DFT results

## Ba₂MgB₂O₆ (R3̄m, no. 166), Cl_{O}, 1 in 24
PBEsol+D3(BJ) results
substitutional energy: 5.08 eV

## thortveitite-type Sc₂Ge₂O₇, Sn_{Ge}, 1 in 6
r2SCAN+D3(BJ)-ATM results
substitutional energy: 1.05 eV

## Hf₅Zr₂N₂ (C2/m, no. 12), B_{N}, 1 in 8
PBEsol results
remark: doubtful: two programs disagree under PBEsol
substitutional energy: 3.26 eV

## GeBi₄Te₇ (P3̄m1, no. 164), Sb_{Bi} (site 2 of 2), 1 in 12
HSE06 results
remark: doubtful: it includes the strain energy of another functional's geometry
substitutional energy: 0.32 eV